Simulation summary

Crystal; Space group; Case; Theory; Remark; Surface energy [J m⁻²]
(010) monoclinic Pb8ScIn15O40 surface; Cm; -; r²SCAN; -; 0.82
Hg7PtIn32Se24; P1; (100) surface; r2SCAN+rVV10; -; 0.45
(100) orthorhombic Sc3CoC4 surface; Immm; -; r²SCAN; -; 2.27
Na3Fe5O9; C2/c; (010) surface; r²SCAN; -; 0.63
(001) tetragonal LiPd2Ag3 surface; P4/mmm; -; r²SCAN; -; 1.03
(211) CsCl-type CaPd surface; Pm-3m; -; r2SCAN+rVV10; -; 0.96
(121) orthorhombic ZnGaAlO4 surface; Imma; -; r²SCAN; may be polar; 1.73
Sc5Ge3; P63/mcm; (0001) surface, another cut; r²SCAN; -; 1.40
Sr2F5; C2/m; (001) surface; r²SCAN; -; 0.12
RbHgSbSe3; P21/c; (001) surface; r2SCAN+rVV10; -; 0.40
(20-1) monoclinic InGa3O6 surface; Cm; -; r²SCAN; -; 0.90
(20-1) monoclinic In2Ti2O7 surface; C2/m; -; r²SCAN; -; 1.11
VCoAl; Cmcm; (010) surface, no spin; GGA-PBEsol; -; 2.24
(100) cubic Rb2Pb2O3 surface; I2_13; -; r²SCAN; -; 0.41
(110) tetragonal NaGaTe2 surface; I4/mcm; -; r²SCAN; may be polar; 0.59
MnSeO3; Pnma; (110) surface; r²SCAN; -; 0.43